monoclinic HfO2 (#14), Cu_i-Sr_Hf associate, charge 0, spin 1/2, about C1 symmetry, nucleus: O with 1 Cu at 1.90 Å, 2 Hf at 2.11 to 2.12 Å and 1 Sr at 2.42 Å, 1.9 Å from the atom with the most spin
functional: HSE
¹⁷O HFC principal value Aii (lowest in magnitude): -13.2 MHz
¹⁷O principal hyperfine coupling constant (middle by magnitude): -13.3 MHz
largest-magnitude principal value of the ¹⁷O hyperfine tensor: -62.5 MHz
core correction A1c to the ¹⁷O Fermi-contact hyperfine coupling: 13.1 MHz

alpha-Al2O3 (R-3c), Zn on Al's site next to Zr on Al's site, charge +1, spin 1/2, about C1 symmetry, nucleus: O with 3 Al at 1.86 to 1.94 Å and 1 Zn at 2.20 Å, 2.7 Å from the atom with the most spin
functional: HSE
¹⁷O HFC principal value Aii (lowest in magnitude): 0.30 MHz
¹⁷O principal hyperfine coupling constant (middle by magnitude): 0.49 MHz
largest-magnitude principal value of the ¹⁷O hyperfine tensor: -13.6 MHz
core correction A1c to the ¹⁷O Fermi-contact hyperfine coupling: 3.63 MHz

monoclinic ZrO2, Sc_Zr-F_O associate, charge +1, spin 1/2, on the O site with 3 Zr at a mean 2.09 Å, about C1 symmetry, nucleus: O with 1 Sc at 2.16 Å and 2 Zr at 2.19 to 2.26 Å, with the most spin
functional: HSE
¹⁷O HFC principal value Aii (lowest in magnitude): 80.1 MHz
¹⁷O principal hyperfine coupling constant (middle by magnitude): 80.9 MHz
largest-magnitude principal value of the ¹⁷O hyperfine tensor: -290 MHz
core correction A1c to the ¹⁷O Fermi-contact hyperfine coupling: 105 MHz